First-principles data

1. Si, substitutional Sb adjacent to substitutional C (SbSi–CSi), charge 0, spin 1/2, about C3v symmetry, nucleus: Si with 4 Si at 2.34 to 2.36 Å, 6.38 Å from the atom with the most spin, mean of 3 alike: r²SCAN on HSE06 geometries Voronoi spin population of the atom 0.015 electrons